Computed values

orthorhombic Li₂SOH₂ (Pmn2₁) | AK13 (remark: doubtful) | hole eff. mass (directional harmonic avg.): 1.518 m_0
ScAuAg, (110) film, about 7 Å thick | WC | density of electronic states g(E) within roughly 0.2 eV on either side of the Fermi level: 0.722 states/eV per atom
LaO, (110) slab, ~10 Å thick, outermost La replaced by Nd | DFT (r2SCAN) | WF: 2.2 eV
trigonal RuIr₂Si₂ (P3̄m1) | DFT (PBEsol) | E_f: -0.6 eV/atom
VCr2Mn3 (P4/mmm), (110) surface, 9.9 Å film | r²SCAN+rVV10 | WF: 4.9 eV
CdI2-type NiO₂ | HSE06+D3(BJ) | calculated maximum gap around the Fermi energy: 2.441 eV | calculated energy gap between occupied and unoccupied states: 2.441 eV
hexagonal ScOsGe (P6̄2m), As_Ge center (next to 6 Os and 3 Sc), substituted fraction x = 1/9 | MS-PBEl (remark: doubtful: it includes the strain energy of another functional's geometry) | energy of substitution: 0.1 eV
orthorhombic FeZnSnO₄ (Imma), neutral Fe_Sn center, simulation box of 28 atoms | hybrid DFT (HSE06) | density of electronic states g(E) within roughly 0.4 eV on either side of the Fermi level: 0.023 states/eV per atom | DOS spin polarization near EF: -97.65 % | total spin magnetic moment of the cell: 22 μB | largest atomic spin magnetic moment: 3.885 μB